Simulation summary

H₂O₂ on 1 ML H-capped 4H-SiC(0001) (one H atop each top Si), coverage 1.02 per nm², intact | r2SCAN+rVV10 (remark: at best metastable, as a reacted form is lower in r2SCAN+rVV10) | min. nonbonded d(H···H), adsorbate-surface 2.02 Å | largest change in O-H bond length on adsorption 0.004 Å | maximum change in O–O bond length upon adsorption -0.001 Å